DFT results

compound	symmetry	case	theory	remark	result
wurtzite AlN	P63mc	vanadium (V, which isn't a vacancy) on Al's site, in its lowest form at each charge	HSE	not checked against measurements	relaxation volume in charge state 0 3.6 Å³; formation energy sensitivity to equibiaxial tensile strain in the (001) plane for the defect with charge 0, ∂E_form/∂ε -100 meV/%; ∂E_form/∂ε for [100] uniaxial loading with free lateral relaxation, tensile strain positive, charge 0 -36 meV/%
monoclinic hafnium dioxide	-	barium-copper pair (Ba(Hf)–Cu(i)), most favourable atomic arrangement for each defect charge	r²SCAN	not checked against measurements	relaxation volume (charge state -3, electron reservoir at the VBM) 32.8 Å³; relaxation volume ΔV_rel of the -3 charge state, Fermi energy at the conduction band edge 30.2 Å³; change in formation energy per unit tensile biaxial strain in the (001) plane for charge state -3 with the Fermi level at the valence band maximum -662 meV/%; ∂E_form/∂ε for [100] uniaxial loading with free lateral relaxation, tensile strain positive, charge -3, Fermi energy at the VBM -374 meV/%
zinc(II) oxide	-	cadmium-vacancy pair (Cd(Zn)–V(Zn)), in the energetically most favorable arrangement on its migration route	GGA-PBEsol	a rival form or path lies close; not checked against measurements	relaxation volume (charge state -2, electron reservoir at the VBM) 6.2 Å³; relaxation volume ΔV_rel of the -2 charge state, Fermi energy at the conduction band edge 3.1 Å³
β-gallia	C2/m, #12	sulfur-vacancy pair (S(O)–V(O)), most favourable atomic arrangement for each defect charge	DD-r2SCAN	not checked against measurements	relaxation volume in charge state 0 6.8 Å³; formation energy sensitivity to equibiaxial tensile strain in the (001) plane for the defect with charge 0, ∂E_form/∂ε -1 meV/%; ∂E_form/∂ε for [100] uniaxial loading with free lateral relaxation, tensile strain positive, charge 0 -25 meV/%
ordered Hf0.5Zr0.5O2	Pc, #7	tantalum-vacancy pair (Ta(Hf)–V(Zr)), ordered phase of the alloy, minimum-energy defect configuration at each q	DD-r2SCAN	not checked against measurements	relaxation volume (charge state -4, electron reservoir at the VBM) 8.9 Å³; relaxation volume ΔV_rel of the -4 charge state, Fermi energy at the conduction band edge 0.2 Å³
boron nitride	F-43m, #216	silicon-vacancy pair (Si(B)–V(N)), most favourable atomic arrangement for each defect charge	HSE	not checked against measurements	relaxation volume in charge state 0 3.1 Å³; formation energy sensitivity to equibiaxial tensile strain in the (001) plane for the defect with charge 0, ∂E_form/∂ε -123 meV/%; strain derivative of the defect formation energy for uniaxial stress along [110] (tensile strain positive), charge state 0, minimum over defect orientations -166 meV/%; highest slope of formation energy vs. tensile strain among defect orientations, uniaxial stress along [110], charge 0 42 meV/%